First-principles data

Calculations on the (111) surface of Ba2OsH6 [Fm-3m] (18.4 Å film) with r2SCAN yield an EA of 0.62 eV. Calculations on the (0001) surface of Ba3RhC3N3 [P63/m] (5.7 Å film) with r2SCAN yield a surface energy of 0.55 J/m². Calculations on calcium incorporated on the lanthanum sublattice (CaLa) (next to 4 Pd and 8 Si) in orthorhombic La<sub>2</sub>PdSi<sub>3</sub> [Fmmm, No. 69] (sublattice concentration 1/8) with HSE06 yield a substitution energy E<sub>sub</sub> of 0.84 eV. Calculations on Sc3Co2Zn3 [P-62m] with HSE06 yield a density of states within about 0.4 eV of the Fermi energy of 0.626 states/eV per atom.